Computed values

Calculations on a (100)-oriented Ti5Ge surface (Cmmm, orthorhombic) (7.8 Å thick) with PBEsol yield a surface energy of 1.86 J/m². With SG4, we obtain for the (110) surface of ZrRuIrAl (F-43m) (6.6 Å film) a surface energy of 2.51 J/m². Calculations on the (101) surface of NbRu3Ge2 (P4/mmm) (11.4 Å film) with vdW-DF-cx (remark: doubtful: it includes the strain energy of another functional's geometry) yield a surface energy of 2.44 J/m². With HSEsol, we obtain for a (100)-oriented ScMnRuSi2 surface (I-4m2, tetragonal) (7.7 Å thick) (remark: doubtful: it includes the strain energy of another functional's geometry) a surface energy of 2.22 J/m². With r2SCAN+D3(BJ), we obtain for the (100) surface of Na3VBr6 (C2) (10.1 Å film) (remark: doubtful: it includes the strain energy of another functional's geometry) a surface energy of 0.27 J/m². With vdW-DF, we obtain for the (11-20) surface of TiTaW (P3m1) (6.8 Å film) (remark: doubtful: it includes the strain energy of another functional's geometry) a surface energy of 2.39 J/m². Calculations on a (11-20)-oriented MgBe2P2 surface (P-3m1, trigonal) (7.3 Å thick) with BLYP (remark: doubtful: it includes the strain energy of another functional's geometry) yield a surface energy of 0.56 J/m². Calculations on the (100) surface of CsHO (Pnma) (11.0 Å film) with LDA (remark: doubtful: it includes the strain energy of another functional's geometry) yield a surface energy of 0.28 J/m². Calculations on the (110) surface of La2Ti2O7 (C2/m) (5.8 Å film) with vdW-DF-cx (remark: doubtful: it includes the strain energy of another functional's geometry) yield a surface energy of 1.04 J/m². With r2SCAN+rVV10, we obtain for a (001)-oriented Ni3Cu4 surface (C2/m, monoclinic) (15.6 Å thick) (remark: doubtful: it includes the strain energy of another functional's geometry) a surface energy of 2.41 J/m². Calculations on a (010)-oriented NiV2S4 surface (C2/m, monoclinic) (4.8 Å thick) with r2SCAN yield a surface energy of 0.64 J/m². Calculations on a (100)-oriented V5Al2 surface (C2/m, monoclinic) (4.6 Å thick) with LDA (remark: doubtful: it includes the strain energy of another functional's geometry) yield a surface energy of 2.54 J/m². Calculations on the (110) surface of VNi2Ga (Fm-3m) (6.1 Å film) with HSE06 (remark: doubtful: it includes the strain energy of another functional's geometry) yield a surface energy of 2.13 J/m². Calculations on a (010)-oriented NbW surface (Amm2, orthorhombic) (11.2 Å thick) with HSE06 (remark: doubtful: it includes the strain energy of another functional's geometry) yield a surface energy of 3.54 J/m². Calculations on a (010)-oriented LaNi2Al5 surface (Immm, orthorhombic) (17.5 Å thick) with SG4 (remark: doubtful: it includes the strain energy of another functional's geometry) yield a surface energy of 1.79 J/m². With PBEsol, we obtain for the (11-20) surface of La2SbSe (R-3m) (11.1 Å film) a surface energy of 0.99 J/m².